Task: estimate the r2SCAN on r2SCAN+rVV10 geometries result for a Cl atom (bonded to Mo; accepting an H bond from O) of intact adsorbed MoOCl4 on hydroxylated α-Al2O3(0001), with 15.3 bridging OH per nm² (coverage 0.73 per nm²) (remark: a bond of the surface opens; less sure, as electrons probably drifted into a level that the hole pulls down).
Answer: Bader charge of Cl (with the core hole, counting its charge) 0.04 e and adsorbate's gain of Bader electrons with the core hole (which overstates the charge transfer) 0.20

Task: estimate the r2SCAN on r2SCAN+rVV10 geometries result for a Cl atom (in Cl2Si; bonded to Si; one of 2 alike) of the adsorbed product of the step N-SiCl3* + H → N-SiCl2* + HCl (earlier: SiCl4 binds at N-H and loses Cl as HCl) on β-Si3N4(0001) (6.0 NH2/nm², 6.0 NH/nm²) (coverage 0.67 × 10¹⁴ cm⁻²) (remark: the product may have lower forms).
Answer: Bader charge of Cl (ground state) -0.76 e, Bader charge of Cl (with the core hole, counting its charge) -0.01 e, adsorbate's gain of Bader electrons with the core hole (which overstates the charge transfer) 0.25 and range of the initial-state Cl 2p3/2 shifts over the like atoms (highest less lowest) 0.07 eV